Calculated properties

Formula & System & Theory & Core-level Cu 2p3/2 binding energy (from the Fermi level, calibrated to one measured line) [eV] & Core-level Cu 2p3/2 binding-energy shift (relative to the substrate's own line) [eV] \\
\hline
clean Cu(100) surface & surface Cu atom (bonded to 8 Cu, and to O of the adsorbate; 0.1 Å above the adsorbate-free surface's top heavy atom) beside intact adsorbed H2O, surface coverage 0.99 nm⁻² & RPBE ΔSCF on r2SCAN+rVV10 geometries & 932.33 & -0.48 \\